r²SCAN+rVV10 predicts that a single adsorbed Ru atom on Ru(0001) surface-alloyed with Mo to 25% of the top layer (remark: the added element's arrangement is assumed) has a shortest interatomic distance to Ru at the top of the lowest hopping barrier of 2.40 Å, a saddle-point height over the outermost atom of the clean surface, lowest-energy hopping path of 1.92 Å, a Bader charge at the saddle point of the lowest-barrier hop of 0.00 e and an unsigned Hirshfeld spin moment of the adatom in the transition state for the easiest hop of 2.14 μ_B.